gas-phase dissociative electron attachment e⁻ + RhCp(SMe2) → RhCp⁻ + Me2S | ωB97M-V//ωB97X-D3(BJ) (remark: not checked against measurements; a ground state's spin is unsure) | minimum energy thermochemically required for the reaction at 0 K 0.71 eV
gas-phase ion-pair formation e⁻ + SiH(NEt2) → Si(NEt2)⁺ + H⁻ + e⁻ | r2SCAN-D4//ωB97X-D3(BJ) (remark: not checked against measurements) | minimum energy thermochemically required for the reaction at 0 K 8.58 eV
TiBr + Cl⁺ + 2e⁻ channel in the electron ionization of gas-phase TiClBr | r2SCAN-D4//ωB97X-D3(BJ) (remark: not checked against measurements) | minimum energy thermochemically required for the reaction at 0 K 18.01 eV
gas-phase dissociative electron attachment e⁻ + Si(NEt2)(OMe)3 → Si(NEt2)(OMe)2⁻ + OCH3 | PBE0-D3(BJ)//ωB97X-D3(BJ) (remark: not checked against measurements) | minimum energy thermochemically required for the reaction at 0 K 3.75 eV
the gas-phase dissociative ionization e⁻ + SiH2(OSiH3) → SiH2⁺ + SiH3O + 2 e⁻ | PBE0-D3(BJ)//ωB97X-D3(BJ) (remark: not checked against measurements) | minimum energy thermochemically required for the reaction at 0 K 13.43 eV
the gas-phase dissociative electron attachment e⁻ + SbCl2I → SbClI + Cl⁻ | PBE0-D3(BJ)//ωB97X-D3(BJ) (remark: not checked against measurements) | minimum energy thermochemically required for the reaction at 0 K -0.25 eV
gas-phase dissociative ionization e⁻ + Nb(NtBu)F2 → Nb(NtBu)F + F⁺ + 2 e⁻ | ωB97M-V//ωB97X-D3(BJ) (remark: not checked against measurements) | minimum energy thermochemically required for the reaction at 0 K 23.88 eV
gas-phase dissociative electron attachment e⁻ + SnH2Et → SnH2 + C2H5⁻ | r2SCAN-D4//ωB97X-D3(BJ) (remark: not checked against measurements) | minimum energy thermochemically required for the reaction at 0 K 1.94 eV
the gas-phase ion-pair formation e⁻ + GeMe2Cl2 → GeMe2Cl⁺ + Cl⁻ + e⁻ | B2GP-PLYP-D3(BJ)//ωB97X-D3(BJ) (remark: not checked against measurements) | minimum energy thermochemically required for the reaction at 0 K 7.64 eV
the gas-phase dissociative ionization e⁻ + SiCl2(NCMe) → SiCl(NCMe)⁺ + Cl + 2 e⁻, NCMe: acetonitrile | ωB97M-V//ωB97X-D3(BJ) (remark: not checked against measurements) | minimum energy thermochemically required for the reaction at 0 K 10.10 eV
the gas-phase dissociative ionization e⁻ + C4F10 → CF3CFCF2CF3 + F⁺ + 2 e⁻, parent molecule: decafluorobutane | ωB97M-V//ωB97X-D3(BJ) | minimum energy thermochemically required for the reaction at 0 K 22.34 eV
gas-phase ion-pair formation e⁻ + HfCl3(Me-amd) → HfCl2(Me-amd)⁺ + Cl⁻ + e⁻, Me-amd: N,N'-dimethylacetamidinato | B2GP-PLYP-D3(BJ)//ωB97X-D3(BJ) (remark: not checked against measurements) | minimum energy thermochemically required for the reaction at 0 K 7.12 eV
dissociative attachment process e + InBr2I → I⁻ + InBr2 in the gas phase | ωB97M-V//ωB97X-D3(BJ) (remark: not checked against measurements) | minimum energy thermochemically required for the reaction at 0 K -0.40 eV
gas-phase dissociative electron attachment e⁻ + MoCl3(PMe3)2 → MoCl2(PMe3)2⁻ + Cl | B2GP-PLYP-D3(BJ)//ωB97X-D3(BJ) (remark: not checked against measurements; a ground state's spin is unsure) | minimum energy thermochemically required for the reaction at 0 K 2.76 eV
the gas-phase dissociative ionization e⁻ + CF3CF2CH3 → CH3CFCF3 + F⁺ + 2 e⁻, parent molecule: 1,1,1,2,2-pentafluoropropane | B2GP-PLYP-D3(BJ)//ωB97X-D3(BJ) (remark: this method's mean absolute error is over its lab check's limit) | minimum energy thermochemically required for the reaction at 0 K 22.34 eV
gas-phase dissociative ionization e⁻ + PhPO3H2 → C6H6O2P⁺ (SMILES O=[P](O)c1ccccc1) + OH + 2 e⁻, parent molecule: phenylphosphonic acid | ωB97M-V//ωB97X-D3(BJ) (remark: not checked against measurements) | minimum energy thermochemically required for the reaction at 0 K 11.92 eV